Calculated properties

We ran PBEsol on Ta-site Ga impurity at the screw dislocation (b = 1/2⟨111⟩) in Ta (Im$\bar{3}$m) (slip vector 1/2⟨111⟩, line sense along ⟨111⟩, one defect per 8.5 Å of dislocation length) and found that its shortest bond length of Ga at the dislocation core is 2.74 Å, its q_Löwdin(Ga) at the dislocation core is -0.78 e, its distance r from the core center, most stable site is 3.0 Å and its Voronoi excess volume of its most favourable core site before segregation is 0.6 %.